With PBEsol, we obtain for monoclinic V₉Ir (C2/m) a separation of the closest pair of atoms of 2.503 Å.
With r2SCAN, we obtain for tetragonal Co₈AlB₃ (P422) a net spin moment of 0.91 μ_B/atom.
With PET-OMat-S (machine-learned potential), we obtain for substitutional Ni on the Cu site (next to 6 Cu and 6 Ti) in rhombohedral TiCuAl₂ (R3̄m) (1 of 8 replaced) an energy of substitution of -0.32 eV.
With r2SCAN+D3(BJ), we obtain for the (101̄0) surface of trigonal Li₃LaAs₂ (P3̄m1) (t_film = 7.5 Å) an ionisation energy of 3.82 eV.
Calculations on substitutional Sn on the Ga site (site 1 of 2) in rhombohedral Sc₃GaO₆ (R3̄) (1 of 4 replaced) with PBEsol yield a calculated widest DOS gap near the Fermi level EF of 4.372 eV and a calculated HOMO-LUMO energy gap ΔEHL of 0.000 eV.
With r2SCAN, we obtain for tetragonal HfCrAl₆ (P4/mmm) a mean density of states in a window of roughly ±0.4 eV centred on EF of 0.315 states/eV per atom, a spin polarization around the Fermi energy of -23.05 % and a maximum local spin moment of 2.907 Bohr magnetons.
With LDA, we obtain for rhombohedral In₃GaP₂Sb₂ (R3m) a mean density of states in a window of roughly ±0.2 eV centred on EF of 0.041 states/eV per atom.
With r2SCAN, we obtain for a neutral vacancy on the Ag sublattice in tetragonal Ca₂RhAgN (P4/mmm) (supercell size: 30 atoms) a mean density of states in a window of roughly ±0.4 eV centred on EF of 0.378 states/eV per atom.
Calculations on the (112̄0) surface of hexagonal KLiS (P6₃/mmc) (t_film = 10.4 Å) with HSE06 yield a calculated minimum vertical band gap of 3.288 eV.
With r2SCAN, we obtain for the (112̄0) surface of trigonal MnCu₃Al₆ (P3m1) (t_film = 8.2 Å) an average nearest-neighbor distance ⟨dNN⟩ of 2.473 Å, a film thickness (nucleus to nucleus) of 6.600 Å and a separation of the closest pair of atoms of 2.434 Å.
Calculations on substitutional Ru on the Nb site in monoclinic aluminum niobate (C2/m) (1 of 6 replaced) with HSE06 yield a unit-cell parameter a of 12.09 Å, a cell length b of 3.763 Å, a c-axis lattice parameter of 6.421 Å, an average distance from the impurity site to the 6 nearest atoms of 1.950 Å and a relative change in mean atomic volume of -0.637 %.
With r2SCAN, we obtain for substitutional Pb on the Ga site in monoclinic Y₂Co₂Ga (C2/m) (1 of 6 replaced) (remark: doubtful) a total spin magnetic moment of the cell of 10.91 Bohr magnetons.
Calculations on the (100) surface of tetragonal gadolinium ditelluride (P4/nmm) (t_film = 4.4 Å) with HISS yield an ionisation energy of 6.14 eV.
With PBEsol, we obtain for Hf3AlC (Cmcm) a formation enthalpy of -0.63 eV atom⁻¹.
With HSE06, we obtain for monoclinic SrYAgSe₃ (C2/m) a unit-cell parameter a of 18.12 Å, a cell length b of 4.127 Å and a c-axis lattice parameter of 8.661 Å.
Calculations on substitutional N on the O site in hexagonal calcium iridate (P6₃22) (1 of 18 replaced) with PBEsol yield a mean density of states in a window of roughly ±0.4 eV centred on EF of 0.403 states/eV per atom.